PBE0-D3(BJ)//ωB97X-D3(BJ) predicts that the gas-phase dissociation PH2(OEt) → PH(OEt) + H (remark: not checked against measurements) has a bond dissociation energy at 0 K of 3.17 eV. HSE06 on r²SCAN+rVV10 geometries predicts that polar orthorhombic (Pca21) HfO2 with Al on 6.25% of the cation sites and compensating vacancies on 1.56% of the O sites (film orientation (111), biaxial strain +2%, one Hf30Al2O63 SQS, switching path: uniform, polar ↔ spacer layer swap) (remark: another path to the same state is lower) has a computed band-gap energy (at the transition state) of 5.36 eV.